{"compound": "ordered Cs₀.₄Na₀.₂Li₀.₄Br", "space_group": "P1", "method": "HSE12", "theoretical smallest direct gap [eV]": 5.790}
{"compound": "SnSi3", "space_group": "Pmmn", "method": "SCAN+rVV10", "volume [Å³ per atom]": 23.1}
{"compound": "MgAu₂SiSe₄", "space_group": "I-42m", "method": "r²SCAN", "remark": "doubtful: the gap is so narrow that the bands may be inverted", "hole mass (harmonic mean over directions) [m_e]": 0.125}
{"compound": "VSnS₂Se₂", "space_group": "P-3m1", "method": "rev-vdW-DF2", "volume [Å³ per atom]": 21.7}
{"compound": "SrPtCuGa₂", "space_group": "P4/nmm", "system": "+1.5% isotropic strain within the (001) plane", "method": "r²SCAN", "volume [Å³ per atom]": 19.5}
{"compound": "Au₂CdGeSe₃Te", "space_group": "Cm", "method": "LDA", "density of states within about 0.2 eV of the Fermi level [states/eV per atom]": 0.060}
{"compound": "Sb4As2SeS2", "space_group": "P1", "system": "Cm order", "method": "r²SCAN", "remark": "doubtful: it includes the strain energy of another functional's geometry", "energy relative to the C2/m order [meV/atom]": -8.301}
{"compound": "ScPd2Ga4", "space_group": "R-3m", "system": "-2% uniaxial strain along [11-20]", "method": "vdW-DF-C09", "density of states within about 0.2 eV of the Fermi level [states/eV per atom]": 0.370}